CoAg2SnTe4 in I-42m, no. 121 by HSE06 (remark: not the ground state; doubtful) -> calculated bandgap energy 0.25 eV
CaZn4S4Se in R3m, no. 160 by HSE06 -> calculated bandgap energy 2.57 eV
Ge3S5Se in Cm, no. 8 by SCAN+rVV10 -> calculated lowest direct band-gap energy E_dir 0.474 eV
RbBiSeTe in R3m, no. 160 by HSE06 (remark: doubtful) -> hole effective mass m_h* harmonically averaged over directions 1.271 m₀
ZrAuAl in F-43m by PBEsol -> bulk modulus K 129 GPa
Hf4AuC2P in P-6m2, no. 187 by PET-OMat-S (machine-learned potential) -> elastic stiffness coefficient c44 85.19 GPa, Voigt-Reuss-Hill Poisson ratio ν_VRH 0.280, speed of sound (longitudinal, polycrystalline) 4.729 km s⁻¹, transverse wave speed c_T in a polycrystalline solid 2.615 km s⁻¹, elastic-constant Debye temperature T_D 345.1 K
TaB in Cmcm, no. 63, -0.75% axial strain in the [001] direction by HSE06 -> calculated bandgap energy 0.00 eV; vs experimental value: unstrained TaB (Cmcm): band gap 0 eV (a metal, no gap)
Ga3AlAs2Sb2 in Pmm2, no. 25, +1.6% (100) biaxial strain by HSE06 -> calculated bandgap energy 0.52 eV